DFT results

the reaction CHCHCHCC* + O* → CCHCHCC* + OH* on Ru(10-11); r²SCAN+rVV10//rev-vdW-DF2 (remark: the same calculation in rev-vdW-DF2 missed its lab check); activation barrier from the separately adsorbed reactants: 1.25 eV
the reaction HCOOH* + Cl* → HCOO* + HCl* on Mo(110) precovered with 8.0 Cl per nm², 1.12 nm² cell; r²SCAN+rVV10//rev-vdW-DF2 (remark: the same calculation in rev-vdW-DF2 missed its lab check on clean surfaces' barriers; the layer rearranges into a higher form than its reference, and a lower one may exist; the barrier may be far too high, as the path may not begin at the reactant's lowest pose); activation barrier from the separately adsorbed reactants: 1.52 eV